Computed values

Calculations on the reaction Ru(cymene)* → Ru* + cymene* on Ru(10-15) (cymene: p-cymene) with RPBE//rev-vdW-DF2 (remark: this method puts whole depositions too far uphill) yield a reaction energy (each species adsorbed separately) of 0.09 eV.

Calculations on an isolated system of one neutral zinc atom and one neutral yttrium atom (lowest electronic state found, spin-unrestricted) with scalar-relativistic r2SCAN (remark: spin-contaminated, so the true ground state's may differ) yield a net number of unpaired spins (2.8 Å apart) of 1.

With harmonic transition-state theory on RPBE//rev-vdW-DF2, we obtain for the reaction TiCpCl3* → Ti(cyclo[CCHCHCHCH])Cl3* + H* on Si-terminated C54-TiSi2(111) precovered with 7.3 CH3 per nm² (1.36 nm² cell) (remark: the surface itself rearranges; counts from the reactant's rearranged layer; the top may be too high, as its layer is in a higher form than the reactant's; may include a further rebuilding of the surface; may be too fast, as any rise to the separated fragments isn't counted) a log10 of the reaction probability per collision from the gas (300 °C, if the layer doesn't block it) of -38.9.

Calculations on a (001)-cut slab of θ-Al2O3 (C2/m) with 6 cationic layers and vacuum on both sides (indexed on a 11.8 × 2.9 × 5.6 Å cell, 2×1 cell, with 2 NH3 taken up on each face per 34 Å² cell) with r2SCAN+rVV10 (remark: not checked against measurements; sensitive to the arrangement of H) yield a magnitude of the difference between its faces' vacuum levels of 0.00 eV and a change in ionisation energy from the bare film (from the bulk band edge, mean of both faces) of -2.03 eV.

With TASK on r2SCAN geometries, we obtain for Si (Fd-3m) with Al on 3.12% of the Si sites (1.5×10²¹ cm⁻³) (periodic array of neutral dopants, at the undoped r2SCAN lattice, no spin-orbit coupling) (remark: not checked against measurements) a Fermi level below the valence band edge (undoped host with as many holes in jellium) of 0.444 eV.

Calculations on the dissociative (e,2e) reaction of gas-phase InCl(OH)2 leading to neutral In(OH)2 and the Cl⁺ ion with ωB97M-V//ωB97X-D3(BJ) (remark: not checked against measurements) yield a thermochemical threshold energy at 0 K of 16.78 eV.

Calculations on a C atom (in C2H5S; bonded to 3 H and C) of reacted EtSH (split into C2H5S (on Mo) and H (on Mo)) on Mo(110)-(2×1) with 0.5 ML of O in threefold hollow sites (coverage 0.89 per nm²) with r2SCAN ΔSCF on r2SCAN+rVV10 geometries (remark: not checked against measurements; other products may be lower; the hole is probably overscreened in this small cell) yield a core-level C 1s binding-energy shift (relative to C bonded to 3 H and C in gaseous EtSH, after adding the adsorbate-free surface's work function) of -0.85 eV and a final-state (screening) part of the C 1s shift (relative to C bonded to 3 H and C in gaseous EtSH, after adding the adsorbate-free surface's work function) of -1.72 eV.

Calculations on an interstitial carbon impurity just beneath the (111) face of palladium (1.7 C atoms/nm², most stable site up to 2.15 Å deep) with rev-vdW-DF2 (remark: this method missed its lab check on pure metals) yield an absorption energy (C taken from gaseous CH4 minus 2 H2, negative if exothermic) of 1.18 eV and an energy relative to C on the surface of -0.67 eV.

With LAK + Boltzmann transport with a constant mean free path, we obtain for Ge4 Rh1 (space group P3_121) (r2SCAN structure) (remark: the same calculation in r2SCAN missed its lab check; so anisotropic that a polycrystal's value can lie far from the mean) an ordinary weak-field Hall coefficient at 295 K (negative if electron-like) (field along a) of 8.21 ×10⁻¹⁰ m³/C, an ordinary weak-field Hall coefficient at 295 K (negative if electron-like) (field along c) of 21.4 ×10⁻¹⁰ m³/C and an ordinary weak-field Hall coefficient at 295 K (negative if electron-like) (averaged over directions) of 12.6 ×10⁻¹⁰ m³/C.

Calculations on Hf adatom on free-standing monolayer h-BN with r2SCAN+rVV10 + spin-orbit coupling (remark: the conduction band edge is a weakly bound state; such values missed their lab check) yield a transition level below conduction band (+2/+1) of 6.79 eV, a transition level below conduction band (+1/0) of 3.51 eV and a transition level below conduction band (0/-1) of 0.51 eV.

With r2SCAN (VASP), we obtain for Ga-site Ca at the (111) ESF in As1 Ga1 (space group F-43m) (charge -1, relative to its site in the bulk on the polar fault's lower-energy side) (remark: not checked against measurements; uncertain by about 0.005 eV from the potential step across the fault) a site energy (1.2 Å from the fault's middle towards the anion face, in cubic stacking) of -0.110 eV, a site energy (2.0 Å from the fault's middle towards the cation face, in hexagonal stacking) of -0.069 eV, a site energy (4.5 Å from the fault's middle towards the anion face, in hexagonal stacking) of -0.073 eV, a site energy (5.3 Å from the fault's middle towards the cation face, in cubic stacking) of -0.114 eV and a site energy (8.6 Å from the fault's middle towards the cation face, in cubic stacking) of 0.002 eV.

With transition-state theory on ωB97M-V//r2SCAN+rVV10, we obtain for the reaction O-H* + Ru(tmm)(CO)3 → O-Ru(CO)3(tmm·H)* (Ru(tmm)(CO)3 = tricarbonyl(trimethylenemethane)ruthenium) at a full inhibitor layer of (dimethylamino)dimethyl(3,3,3-trifluoropropyl)silane (bound by SiMe2(C2H4CF3)(NMe2) + H* → SiC5H10F3* + C2H7N; 0.7 per nm²) on methylated a-SiO2 representing SiOCH, with surface densities of 2.8 nm⁻² for Si-CH3 and 1.4 nm⁻² for OH (1.45 nm² cell, gas at 10 Pa) (remark: not checked against measurements; an unconfirmed saddle; one patch of a glass that a learned potential made; the slab may have a lower form; with estimated vibrations) a log10 of the rate constant of the reaction from the adsorbed state in s⁻¹ (250 °C) of -8.5.

With harmonic transition-state theory on optB88-vdW//rev-vdW-DF2, we obtain for the elementary step SiHF* → SiF* + H* on the Si-terminated (011) surface of PtSi (axes b < a < c) (remark: the same calculation in rev-vdW-DF2 missed its lab check on barriers; the barrier may be too low, as DFT didn't follow the whole path) a log10 of the forward rate constant in s⁻¹ (200 °C) of 8.0, a log10 of the forward rate constant in s⁻¹ (300 °C) of 8.9, a log10 of the forward rate constant in s⁻¹ (400 °C) of 9.5 and a log10 of the backward rate constant in s⁻¹ (300 °C, per site at unit coverages) of 5.6.

Calculations on aluminum at the Σ13 (431)[-111] symmetric tilt boundary of face-centered cubic Cu (one solute atom per 0.98 nm²) with r2SCAN meta-GGA (remark: not checked against measurements) yield a free-surface segregation energy from a substitutional site in bulk Cu (negative if bound) (solute at its most stable site on either fracture surface) of -0.15 eV.

Calculations on one N atom replacing one O atom in a-InGaZnO4 cooled at a rate of 3 K ps⁻¹ (at an O site originally bonded to Ga at 1.88 Å, Zn at 2.02 Å, Zn at 2.10 Å, In at 2.29 Å, Fermi level at the conduction band minimum, against ½N2 and ½O2) with HSE06 (relaxed in HSE06) (remark: a learned potential made the glass; not checked against measurements, and a related check on crystals missed; one site in one model; includes a lasting rearrangement of the glass) yield a formation energy (charge +1) of 4.78 eV.

With r2SCAN meta-GGA, we obtain for the jump of one host Al atom into a neighboring Al vacancy in Al3Ir (space group P63/mmc) (2.76 Å jump with fractional vector 0.33, 0.67, -0.16, from the 4f Al site to an equivalent one) (remark: not checked against measurements; the lattice has imaginary phonons in one or more functionals) an energy barrier of 0.04 eV.

With RPBE ΔSCF on r2SCAN+rVV10 geometries, we obtain for a Cl atom (bonded to Ge; one of 4 alike) of gaseous germanium tetrachloride (GeCl4) (isolated molecule) a core-level Cl 2p3/2 binding energy (from the vacuum level, calibrated to one measured line) of 206.41 eV and a core-level Cl 2p3/2 binding-energy shift (relative to Cl bonded to H in gaseous HCl) of -0.98 eV.

With transition-state theory on r2SCAN+rVV10, we obtain for the reaction RuCp2 → C10H9Ru* + H* (by C-H scission, on the surface's metal atoms; RuCp2 = bis(cyclopentadienyl)ruthenium) at a full inhibitor layer of butanethiol (bound by BuSH → C4H9S* + ½ H2; 5.6 per nm²) on TiN (100), bare (1.78 nm² cell, gas at 10 Pa) (remark: not checked against measurements; from a constrained structure, not a true saddle; the inhibitors move aside, over an unknown barrier; the reference layer relaxed to a lower form; with estimated vibrations) a Arrhenius activation energy of the reaction from the adsorbed state (250 °C) of 5.83 eV, a log10 of the prefactor of the reaction from the adsorbed state in s⁻¹ (250 °C) of 12.8, a log10 of the rate constant of the reaction from the adsorbed state in s⁻¹ (250 °C) of -43.4 and a log10 of the reaction probability per collision (250 °C) of -56.3.

With HSE06 on r2SCAN+rVV10 geometries, we obtain for HfO2 (polar orthorhombic Pca2₁) doped with Sc on 18.8% of the cation sublattice and charge-balanced by vacancies on 4.69% of O sites (stress-free, one quasi-random Hf26Sc6O61 cell) (remark: not checked against measurements; the polar phase is strongly distorted; a more distorted form of the stress-free polar phase is lower) a calculated band gap (counting any defect levels) of 5.47 eV.

Calculations on the reaction Si-O + H2S → Si-SH + H-O of one molecule with one Si-O bond in Si27C18O45H54 model of organosilicate glass (SiCOH) with a methyl-to-silicon ratio of 2:3 (at one 1.62 Å bond picked as typical, with the attacked Si bonded to 3 O and 1 C, and the leaving O to 2 Si at an angle of 150° to the bond) with r2SCAN on r2SCAN+rVV10 geometries (remark: barely checked against measurements; the glass is a bond-switching model; probably about 0.2 eV too low, to judge by coupled cluster on molecules) yield a transition-state energy (relative to the free gas and the empty glass) of 2.17 eV and an activation barrier (from the molecule's lowest state beside the bond) of 2.25 eV.

Calculations on a free-standing (011) slab of polar orthorhombic (Pca21) Hf0.5Zr0.5O2 with 6 cation layers (polar axis c, Hf and Zr in alternate planes, with 1 × (OH⁻ added on the positive face and H⁺ added on the negative face) per 37 Å² cell) with one-shot HSE06 on r2SCAN+rVV10 orbitals and geometries (remark: not checked against measurements) yield a surface energy (mean of both faces, relative to the crystal and free H2O at 0 K) of 1.10 J/m2, an energy relative to the bulk monoclinic (P21/c) phase and free H2O at 0 K of 494.8 meV per cation, an energy of the crystal that it was cut from relative to the bulk monoclinic (P21/c) phase of 66.1 meV per cation and an energy change from the bare film (per pair of charges put on the faces, taking up H2O, negative if favorable) of -2.949 eV.

Calculations on an isolated system of one neutral oxygen atom and one neutral tantalum atom (lowest electronic state found, relative to the separate atoms) with scalar-relativistic Hartree-Fock (remark: not checked against measurements; lacks spin-orbit coupling, which matters here) yield an interaction energy (0.8 Å apart) of 146.1 eV, an interaction energy (0.9 Å apart) of 82.40 eV, an interaction energy (1 Å apart) of 46.26 eV, an interaction energy (1.1 Å apart) of 25.08 eV, an interaction energy (1.2 Å apart) of 12.28 eV and an interaction energy (1.3 Å apart) of 4.398 eV.

With ωB97M(2)//PBE0-D3(BJ), we obtain for the gas-phase reaction Al(MeCp)(CH3)2 → Al(MeCp) + C2H6 (remark: not checked against measurements) a reaction enthalpy at 298 K of 43.8 kJ/mol.

With r2SCAN meta-GGA, we obtain for an H atom (neighbours Zn at 1.69 Å (which has 3 O), Zn at 1.69 Å (3 O); nearest O at 2.68 and 2.79 Å) at an O vacancy holding one H (charge 0; as H on metal; the missing O was bonded to 2 Ga and 2 Zn; nearest metals Zn at 1.9 Å, Zn at 2.0 Å, Ga at 2.4 Å, Ga at 2.4 Å and Zn at 3.1 Å) in amorphous Ga-Zn oxide (Ga:Zn = 1:1) (remark: not checked against measurements; a learned potential made the glass; this form is never the stable one in HSE06) an isotropic ¹H hyperfine coupling of 10.9 MHz, a principal ¹H hyperfine value (smallest in size) of 9.7 MHz, a principal ¹H hyperfine value (middle in size) of 10.2 MHz and a principal ¹H hyperfine value (largest in size) of 12.8 MHz.